When TaSi2C3 (P3m1) is calculated with DFT (r2SCAN), the E<sub>form</sub> is -0.10 eV per atom.